First-principles data

Ra₂SeF₂ (I4/mmm) by r²SCAN+SOC (remark: doubtful) -> hole conductivity effective mass (directional harmonic mean) 1.054 m_e
MgCu₂SiSe₄ (I4̄2m) by PBEsol -> hole conductivity effective mass (directional harmonic mean) 0.312 m_e, isotropic shear modulus μ (Hill approximation) 24.20 GPa, isotropic Young's modulus in the Voigt–Reuss–Hill (VRH) scheme 64.90 GPa, elastic modulus C11 90.74 GPa, elastic modulus C12 61.68 GPa, elastic modulus C13 56.59 GPa
lithium magnesium mercury fluoride (Li₂MgHgF₆) (R3) by r²SCAN (remark: doubtful) -> hole conductivity effective mass (directional harmonic mean) 3.610 m_e
ScInAl2O6 (P-3m1) by rMS-RPBEl -> hole conductivity effective mass (directional harmonic mean) 1.602 m_e
rubidium lanthanum chloride (Rb₃LaCl₆) (R3̄) by r²SCAN (remark: doubtful) -> hole conductivity effective mass (directional harmonic mean) 5.251 m_e
CsAlC₂S₆ (R3̄) by mTASK -> hole conductivity effective mass (directional harmonic mean) 1.827 m_e
Bi₂S₂Se (Pnnm) by r²SCAN -> hole conductivity effective mass (directional harmonic mean) 0.255 m_e
CaGa2Se2Te2 (C2) by PBEsol -> hole conductivity effective mass (directional harmonic mean) 1.060 m_e, isotropic shear modulus μ (Hill approximation) 9.36 GPa, isotropic Young's modulus in the Voigt–Reuss–Hill (VRH) scheme 23.71 GPa, Voigt-Reuss-Hill Poisson ratio ν_VRH 0.267, polycrystalline P-wave velocity 2.456 km/s